formula	symmetry	system	functional	remark	result
trigonal Pb2CoZnO2Se2	P3m1	-	optB88-vdW+U	not the ground state	largest spin moment on one atom 2.549 μB
monoclinic Sc3Tl2InTe6	C2/m	-	r²SCAN	-	density 6.247 g/cm³; mean distance to the nearest neighbour 3.068 Å; lattice constant a 7.364 Å; lattice constant b 12.75 Å; lattice constant c 8.426 Å; β of the conventional cell 106.9 °
monoclinic SrPb5Te6	C2/m	keeping the SrSn5Te6 lattice	HISS+SOC	-	calculated band gap 0.61 eV
orthorhombic magnesium aluminium oxide (MgAl2O4)	Cmcm	+1% [001] uniaxial strain	r2SCAN+D3(BJ)-ATM	-	calculated smallest direct gap 6.156 eV
rhombohedral ordered In0.75Ga0.25N	R3m	-	GGA-PBEsol	-	formation energy -0.08 eV/atom
triclinic CsVOBrCl3	P1	(100) in-plane biaxial strain of -2%	r2SCAN+D3(BJ)	doubtful	mean electronic relative permittivity 3.358; long-wavelength refractive index (mean over directions) 1.832
cubic Ra2YMoO6	Fm-3m	(001) in-plane biaxial strain of +1.5%	PET-MAD-S 1.6 (machine-learned potential)	-	volume 15.7 Å³/atom
monoclinic V8Cr3W	C2/m	-	r²SCAN	-	bulk modulus 217 GPa
Hf2MoPd	P4/mmm	-	LDA	without LO-TO splitting	highest zone-center phonon frequency 208 cm-1
zinc-blende Si0.5Ge0.5	-	under +3% shear between [001] and [110]	GGA-PBEsol	-	energy relative to the unstrained cell 4.161 meV/atom; shear stress 2.094 GPa
rhombohedral ordered MgS0.5Se0.5	R-3m	(0001) in-plane biaxial strain of -2%	MACE-MPA-0 (machine-learned potential)	-	volume 18.7 Å³/atom
SrMg2H6	P4/mmm	at 4 GPa	HSE06	without LO-TO splitting	highest zone-center phonon frequency 1968 cm-1
orthorhombic Cu6SnTeSe4S4	Imm2	-	HSE06	-	formation energy -0.19 eV/atom
hexagonal Hf3ZnAl3Si2	P-62m	-	mTASK	-	density of states within about 0.2 eV of the Fermi level 0.460 states/eV per atom
tetragonal CaCu2In	P4/mmm	-	PET-OMAD-S (machine-learned potential)	-	elastic constant C44 24.11 GPa; Poisson's ratio (Hill average) 0.325; longitudinal speed of sound in a polycrystal 3.812 km/s; transverse speed of sound in a polycrystal 1.942 km/s; elastic Debye temperature 244.8 K
tetragonal Ti4TaCo3	P4/mmm	-0.8% [110] uniaxial strain	PET-OMat-S (machine-learned potential)	-	energy relative to the unstrained cell 0.373 meV/atom; uniaxial stress, positive in tension -1.034 GPa